First-principles data

When In2CrVO6 (R3, #146) is calculated with r2SCAN+U and HSE06 (remark: signs depend on the cell's orientation), the piezoelectric coefficient e11 is -0.49 C m⁻², the piezoelectric coefficient e14 is 0.30 C m⁻², the piezoelectric coefficient e15 is -0.67 C m⁻², the piezoelectric coefficient e22 is -0.50 C m⁻², the piezoelectric coefficient e31 is 0.14 C m⁻² and the piezoelectric coefficient e33 is 1.52 C m⁻². When Li2ZnGeS4 (Pc) is calculated with r²SCAN (remark: signs depend on the cell's orientation), the piezoelectric coefficient e31 is -0.02 C m⁻², the piezoelectric coefficient e32 is 0.03 C m⁻², the piezoelectric coefficient e33 is 0.01 C m⁻² and the piezoelectric coefficient e35 is 0.09 C m⁻². We ran r2SCAN+rVV10 and r2SCAN on Cs3SbO3 (P213) (remark: signs depend on the cell's orientation) and found that its piezoelectric coefficient e14 is 0.05 C m⁻². When FeZrSbO6 (P312) is calculated with r2SCAN+U and HSE06 (remark: signs depend on the cell's orientation), the piezoelectric coefficient e14 is 0.02 C m⁻² and the piezoelectric coefficient e22 is -0.01 C m⁻².